At the MACE-MPA-0 (machine-learned potential) level, SnGe₃Si₂N₈ in No. 6 shows an average volume per atom of 12.6 Å³ per atom.